DFT results

IrFe2Mn3Si6 in C2/m
functional: DFT-PBEsol
lowest zone-centre optic mode frequency (negative when imaginary): 76.64 1/cm

ordered Mg0.5Hg0.5S0.25Se0.75 in R3m
functional: DFT-r2SCAN
electron band mass: 0.08 m_0

AgZn2Au in P4/mmm
functional: DFT-HSE06
computed bandgap: 0.00 eV

Fe2Co3PtNi2 in Pmm2
functional: DFT-PBEsol
ΔEf: -0.06 eV/atom

In2AuNi3 in P6/mmm
functional: TPSS
average volume per atom: 16.6 Å³/atom

SiO2 in Ia-3d, biaxially strained by +1.5% in the (111) plane, cell otherwise fixed
functional: DFT-r2SCAN
strain energy: 5.252 meV/atom
average in-plane stress (σxx + σyy)/2 (tensile > 0): 3.219 GPa

Au2Ba in P6/mmm, at the lattice parameters of BaGe2
functional: DFT-r2SCAN
computed bandgap: 0.00 eV

ZnBeSi2As4 in C2
functional: HSEsol
computed bandgap: 1.62 eV